Calculations on a normal Hf–O bond near the HfO2/InAs interface on the In-terminated (001) face (3.2 Å into the amorphous HfO2 from interface 1, the upper cation-terminated (001) face of InAs against HfO2, total charge 0, reaction: among the atoms of Hf-O + H2, a step that breaks In-O, In-O, O-Hf, O-Hf, Hf-O and H-H and forms In-O, In-H, O-Hf, O-H, O-Hf, Hf-O and Hf-O) with RPBE (remark: one path at one site in one model; a more direct path may be much lower; not checked against measurements) yield an energy at the top of the minimum-energy path relative to the unreacted neutral site and isolated H2 of 1.44 eV. Calculations on the reaction Ti(N(CH3)2)2Cl2(g) + 6 SiH3Cl(g) → TiSi2(s) + 4 SiH2Cl2(g) + 2 CH3NCH2(g) + 6 H2(g) with optB88-vdW//rev-vdW-DF2 (remark: this method missed its lab check, putting depositions too far uphill) yield a ΔE_elec of reaction of 2.80 eV, a reaction free energy at 200 °C with each gas at 1 bar of -0.37 eV, a reaction free energy at 300 °C with each gas at 1 bar of -0.93 eV and a reaction free energy at 400 °C with each gas at 1 bar of -1.50 eV.